Simulation summary

rutile SnO2 [P4_2/mnm, tetragonal], N diffusing interstitially, path: the lowest for long-range travel along one line, charge +1
functional: r²SCAN
remark: a change of spin could lower the barrier; a rival form or path lies close; not checked against measurements
pressure derivative of the migration barrier, dE_m/dP: -3.1 Å³

α-quartz GeO2, migration of the C_{O}–Va_{O} pair, path: the lowest for long-range travel along one line, charge -2
functional: PBEsol
remark: a rival form or path lies close; not checked against measurements
pressure derivative of the migration barrier, dE_m/dP: 12.3 Å³
biaxial strain sensitivity of the activation energy for migration, (001) plane, tension positive: -72 meV/%
lowest (signed) strain coefficient of the migration energy among orientations, under uniaxial tension along [100]: -93 meV/%
upper limit over orientations of the slope of hopping barrier versus tensile strain, uniaxial loading along [100]: 36 meV/%